crystal, symmetry, system, method, remark, result
PtMo2VS8, "P2/m, #10", -, PBEsol+DMFT, -, max. long-lived d moment (PM state) 1.072 Bohr magnetons; maximum short-time (τ = 0) d-shell moment 1.971 Bohr magnetons; m*/m_band 1.900
FeNi3, "Pmmn, #59", (001) plane strained biaxially by -1%, PBEsol+DMFT, -, max. long-lived d moment (PM state) 2.392 Bohr magnetons; maximum short-time (τ = 0) d-shell moment 2.669 Bohr magnetons
CrHf4C2N3, "I4mm, #107", -, PBEsol+DMFT, not the ground state, max. long-lived d moment (PM state) 2.235 Bohr magnetons; maximum short-time (τ = 0) d-shell moment 2.724 Bohr magnetons
Ta2WVTe8, P3m1, -0.8% biaxial strain in the (0001) plane, PBEsol+DMFT, -, max. long-lived d moment (PM state) 0.828 Bohr magnetons; maximum short-time (τ = 0) d-shell moment 2.031 Bohr magnetons; m*/m_band 1.334